First-principles data

When an O atom (of a hydroxyl; neighbours Ga at 2.01 Å (which has 5 O), In at 2.18 Å (4 O); H at 0.986 Å; 0.99 Å from the defect) at interstitial H (charge -1; as a hydroxyl; nearest metals Zn at 2.3 Å, Ga at 2.3 Å, In at 2.6 Å, Ga at 2.7 Å and Ga at 3.2 Å) in amorphous InGaZnO4 is calculated with LAK ΔSCF on r2SCAN geometries (remark: a learned potential made the glass; it may ionize in a larger cell; metals trap two of the electrons, and in HSE06 such forms are almost never as stable as charge +1; includes a lasting rearrangement of the glass; without the cell's charged background, about 0.2 eV higher per unit of positive charge), the ΔEB(O 1s) with respect to the pristine-film O average is 1.01 eV.